Simulation summary

r2SCAN meta-GGA predicts that the (001) surface of Ca4Ti3O10 (Pbca) (ending in O over Ca) has an O surface-atom displacement along the outward normal, referenced to the slab center of -0.02 angstrom.